a parallel bilayer of WS2 sliding from AbA BcB to AbA CaC stacking, under a vertical pressure of 0.5 GPa, sites lettered from the bottom, anions in capitals by rev-vdW-DF2 (remark: not checked against measurements; sensitive to the choice of valence shells) => shear-type domain boundary energy (Frenkel-Kontorova) 1.084 eV/nm, tensile domain-wall energy per unit length in the FK model 1.723 eV/nm, width of a tensile stacking boundary according to the Frenkel-Kontorova model 6.10 nm
antiparallel-stacked HfSe2 bilayer (interlayer sliding, AbC AcB → AbC BaC), at -4% biaxial strain, sites lettered from the bottom, anions in capitals by r2SCAN+rVV10 (remark: not checked against measurements) => shear-type domain boundary energy (Frenkel-Kontorova) 0.696 eV/nm, tensile domain-wall energy per unit length in the FK model 1.135 eV/nm, width of a tensile stacking boundary according to the Frenkel-Kontorova model 7.92 nm
AbBcA BaCcB → AbBcA CbAaC sliding pathway of bilayer α-In2Se3 with its four-coordinate sides on the outside, at -4% biaxial strain, sites lettered from the bottom, anions in capitals by r2SCAN+rVV10 (remark: not checked against measurements; a layer's own planes slip at some shifts, so it may keep its form only by symmetry) => shear-type domain boundary energy (Frenkel-Kontorova) 0.658 eV/nm, tensile domain-wall energy per unit length in the FK model 1.251 eV/nm, width of a tensile stacking boundary according to the Frenkel-Kontorova model 7.64 nm
antiparallel-stacked PtS2 bilayer (interlayer sliding, AbC AcB → AbC BaC), under a vertical pressure of 1 GPa, sites lettered from the bottom, anions in capitals by r2SCAN+rVV10 (remark: not checked against measurements) => shear-type domain boundary energy (Frenkel-Kontorova) 1.079 eV/nm, tensile domain-wall energy per unit length in the FK model 1.794 eV/nm, width of a tensile stacking boundary according to the Frenkel-Kontorova model 4.63 nm